Simulation summary

Task: estimate the TASK result for N on O's site with added H near the interface of amorphous Al2O3 on β-Ga2O3(-201) (1.1 Å into the β-Ga2O3 from interface 1) (remark: one site in one model; a metastable level in HSE06; the passivant doesn't stay bonded at the defect; includes a wider rearrangement of the stack; its depth differs with its charge; the same calculation in HSE06 missed its lab check).
Answer: Fermi-level position of the +2/+1 charge-state crossover above the β-Ga2O3 VBM 0.80 eV

Q: What does r2SCAN meta-GGA give for an O monovacancy close to the am-SiO2/beta-Ga2O3(010) heterointerface (0.8 Å into the β-Ga2O3 from interface 1, at a site bonded to 2 Ga + 1 Si) (remark: one site in one model; includes a wider rearrangement of the stack; the same calculation in HSE06 missed its lab check)?
A: The Fermi-level position of the +2/0 charge-state crossover above the β-Ga2O3 VBM is 2.06 eV.